Calculated properties

4H-carborundum (initially P63mc, polymorph 1) was studied in MACE-MPA-0 (machine-learned potential), where its total energy with respect to the R3m structure equals 1.40 meV per atom.